Computed values

Compound & Functional & Remark & Em(Si_Cu–V_Cu) along [1-10] [eV] & Em(Si_Cu–V_Cu) along [11-2] [eV] \\
\hline
grain boundary diffusion of Si along the Σ3(111)[1-10] symmetric tilt boundary of fcc Cu & PBEsol & the same calculation in r2SCAN missed its lab check & 0.74 & 0.74 \\